ωB97M-V//ωB97X-D3(BJ) predicts that gaseous CoCp(CO)(NMe3) (name: carbonyl(cyclopentadienyl)(trimethylamine)cobalt) (remark: spin-contaminated) has a Co 3d character of the added electron's orbital in the dissociated anion of 65 %, a Co 4s character of the added electron's orbital in the dissociated anion of 21 %, a C 2p character of the added electron's orbital in the dissociated anion of 8 % and an excess-electron orbital RMS radius, dissociated anion of 1.4 Å.